FePd₃ (I4/mmm), (100) surface plane, thickness t = 3.8 Å; r2SCAN; computed energy band gap: 0.00 eV; vs experiment: bulk FePd3 (Pm-3m): band gap = 0 eV (a metal, no gap)
SrOs₂O₆ (P3̄1m), (101̄1) surface plane, thickness t = 10.2 Å; HSE06; ionization energy: 4.70 eV
BaIn₂Te₄ (P4/nbm), (101) surface plane, thickness t = 10.9 Å; vdW-DF3-opt2; ionization energy: 5.35 eV
SiC (Cm), B replacing C (site 3 of 7), B doping level: 14.3%; LDA; DOS within ~0.4 eV of E_F: 0.133 states/eV per atom